Computed values

crystal  symmetry  system  functional  remark  length of the most stretched In–P bond at 17.5% tensile strain [Å]  length of the most stretched In–P bond at 20% tensile strain [Å]  length of the most stretched In–P bond at 22.5% tensile strain [Å]
InP  F-43m  under a constant hydrostatic pressure of 4 GPa, in tension along [111], other stresses relaxed, stress and strain counted from the hydrostatic state  r²SCAN  past the first instability in r2SCAN  2.832  2.924  3.031